Calculated properties

At the r²SCAN level, FeHC5O4 [C2/m, monoclinic] shows a number of electrons in occupied 2p states per O atom of 4.7 and a band center ε_2p − EF of occupied O states of -6.05 eV.

According to r²SCAN+rVV10, C10H4F2 [P21/c, monoclinic] has a number of electrons in occupied 2p states per C atom of 2.7, a DOS-weighted average of E − E_VBM over occupied C 2p states of -4.67 eV, a number of electrons in occupied 1s states per H atom of 0.7, a DOS-weighted average of E − E_VBM over occupied H 1s states of -7.07 eV, a number of electrons in occupied 2p states per F atom of 5.3 and a DOS-weighted average of E − E_VBM over occupied F 2p states of -6.05 eV.

At the r²SCAN+rVV10 level, CH6Cl5Hg2N3 [C2221] shows a number of electrons in occupied 5d states per Hg atom of 9.9, a DOS-weighted average of E − E_VBM over occupied Hg 5d states of -5.50 eV, a number of electrons in occupied 2p states per C atom of 1.8, a DOS-weighted average of E − E_VBM over occupied C 2p states of -6.22 eV, a number of electrons in occupied 2p states per N atom of 4.2 and a DOS-weighted average of E − E_VBM over occupied N 2p states of -5.02 eV.

At the r²SCAN level, PdCsP2O7 [C2, monoclinic] shows a number of electrons in occupied 2p states per O atom of 5.0 and a DOS-weighted average of E − E_VBM over occupied O 2p states of -3.72 eV.

At the r²SCAN level, the Sr-Mg-Al compound Sr2Mg2Al15 [R-3m, rhombohedral] shows a number of electrons in occupied 3p states per Al atom of 2.3 and a band center ε_3p − EF of occupied Al states of -3.74 eV.

According to r²SCAN, LaPt2Al3 [P6/mmm] has a number of electrons in occupied 3p states per Al atom of 2.2 and a band center ε_3p − EF of occupied Al states of -3.61 eV.

At the r²SCAN level, the Y-Co-In compound Y3Co2In3 [Amm2, orthorhombic] shows a number of electrons in occupied 4d states per Y atom of 2.2, a band center ε_4d − EF of occupied Y states of -1.95 eV, a number of electrons in occupied 3d states per Co atom of 7.8, a band center ε_3d − EF of occupied Co states of -2.03 eV, a number of electrons in occupied 5s states per In atom of 1.1 and a band center ε_5s − EF of occupied In states of -5.78 eV.

According to r²SCAN+rVV10, the lanthanum tin sulfide La3SnS6 [Cmc21, orthorhombic] has a number of electrons in occupied 5d states per La atom of 1.7, a number of electrons in occupied 4f states per La atom of 0.2, a band center ε_4f − EF of occupied La states of -2.25 eV, a number of electrons in occupied 5s states per Sn atom of 1.5, a band center ε_5s − EF of occupied Sn states of -7.15 eV and a number of electrons in occupied 5p states per Sn atom of 1.8.

According to r²SCAN+rVV10, the potassium aluminum telluride KAlTe2 [C2/c, monoclinic] has a number of electrons in occupied 3p states per K atom of 6.0, a DOS-weighted average of E − E_VBM over occupied K 3p states of -13.84 eV, a number of electrons in occupied 3p states per Al atom of 1.8, a number of electrons in occupied 5s states per Te atom of 1.7, a DOS-weighted average of E − E_VBM over occupied Te 5s states of -10.40 eV and a number of electrons in occupied 5p states per Te atom of 4.7.

At the r²SCAN level, SrY4S6 [Cmcm] shows a number of electrons in occupied 4d states per Y atom of 2.0, a number of electrons in occupied 3p states per S atom of 4.8 and a band center ε_3p − EF of occupied S states of -4.56 eV.

At the r²SCAN level, La3Ge2Si2 [C2/m, monoclinic] shows a number of electrons in occupied 5d states per La atom of 2.2, a band center ε_5d − EF of occupied La states of -2.23 eV, a number of electrons in occupied 4f states per La atom of 0.2, a band center ε_4f − EF of occupied La states of -1.48 eV, a number of electrons in occupied 4s states per Ge atom of 1.3 and a band center ε_4s − EF of occupied Ge states of -8.28 eV.

At the r²SCAN level, TiTaMoRu [P4mm] shows a number of electrons in occupied 3d states per Ti atom of 2.8, a band center ε_3d − EF of occupied Ti states of -1.84 eV, a number of electrons in occupied 5d states per Ta atom of 3.8, a band center ε_5d − EF of occupied Ta states of -2.69 eV, a number of electrons in occupied 4d states per Mo atom of 5.4 and a band center ε_4d − EF of occupied Mo states of -1.99 eV.